Computed values

We ran r²SCAN+rVV10 on C10H12N2O5 in P21 and found that its ⟨q_Bader⟩(C) is 0.64 e, its ⟨q_Bader⟩(H) is 0.17 e, its ⟨q_Bader⟩(O) is -1.17 e and its ⟨q_Bader⟩(N) is -1.32 e. We ran DFT-r2SCAN on tetragonal Rh2PtCu in I-4m2 and found that its ⟨q_Bader⟩(Rh) is 0.04 e, its ⟨q_Bader⟩(Pt) is -0.41 e and its ⟨q_Bader⟩(Cu) is 0.32 e. When monoclinic C12H8Cl2N2Pb in C2/c is calculated with r²SCAN+rVV10, the ⟨q_Bader⟩(N) is -1.34 e, the ⟨q_Bader⟩(H) is 0.11 e, the ⟨q_Bader⟩(Pb) is 1.31 e, the ⟨q_Bader⟩(C) is 0.16 e and the ⟨q_Bader⟩(Cl) is -0.73 e. When orthorhombic AgTa3O8 in Ibam is calculated with DFT-r2SCAN, the ⟨q_Bader⟩(Ag) is 0.74 e, the ⟨q_Bader⟩(Ta) is 3.06 e and the ⟨q_Bader⟩(O) is -1.24 e. We ran DFT-r2SCAN on tetragonal Mg4Pd3Zn in P4/mmm and found that its ⟨q_Bader⟩(Mg) is 1.57 e, its ⟨q_Bader⟩(Pd) is -1.69 e and its ⟨q_Bader⟩(Zn) is -1.23 e. We ran r²SCAN+rVV10 on orthorhombic C2H8N2O3 in Pna2_1 and found that its ⟨q_Bader⟩(C) is 0.27 e, its ⟨q_Bader⟩(H) is 0.18 e, its ⟨q_Bader⟩(O) is -0.58 e and its ⟨q_Bader⟩(N) is -0.12 e. We ran DFT-r2SCAN on tetragonal La2Pd4Zn3Ga in P-4m2 and found that its ⟨q_Bader⟩(La) is 1.61 e, its ⟨q_Bader⟩(Pd) is -0.90 e, its ⟨q_Bader⟩(Zn) is 0.09 e and its ⟨q_Bader⟩(Ga) is 0.13 e. We ran DFT-r2SCAN on LiCoGe in P4/nmm and found that its ⟨q_Bader⟩(Li) is 0.87 e, its ⟨q_Bader⟩(Co) is -0.29 e and its ⟨q_Bader⟩(Ge) is -0.58 e.